First-principles data

crystal, case, theory, mean length of the stretching bonds [Å]
(101) surface of α-cristobalite SiO2 with 4.9 Q³ silanols/nm², "band of the Si-O stretch of OH bonded to Hf and Si (one mode per cell) at the reacting site before the step O-Hf(OMe)3* → O-HfH(OMe)2* + H2C=O (earlier: Hf(OMe)4 monomer binds at O-H and loses OMe as MeOH), 1.6 nm² cell", rev-vdW-DF2, 1.679